First-principles data

Ga-Zn-O in the amorphous phase (Ga:Zn at. ratio 5:1), Ga atom (with a share of the trapped electrons; neighbours O at 1.89, 1.95, 2.01 and 2.06 Å; nearest metal Ga at 2.48 Å; 1.63 Å from the defect) at an O vacancy with one H 2.9 Å away (charge -1; as H on metal; the missing O was bonded to 3 Ga; the metals nearest to the vacant site are Ga at 1.6 Å, Ga at 1.6 Å, Ga at 2.1 Å, Ga at 3.4 Å and Ga at 3.4 Å) by HSE06 on r2SCAN geometries (remark: such values missed their lab check; a learned potential made the glass; metals trap two of the electrons) => quadrupole coupling C_Q of ⁷¹Ga 20.5 MHz, field-gradient asymmetry η 0.75
amorphous In-Ga oxide (In:Ga = 1:5), Ga atom (bonded to 4 O at 1.82 to 1.88 Å) (the higher in coupling of 2 such), defect-free, quenched sample 5 by HSE06 on r2SCAN geometries (remark: such values missed their lab check; a learned potential made the glass) => quadrupole coupling C_Q of ⁷¹Ga 15.9 MHz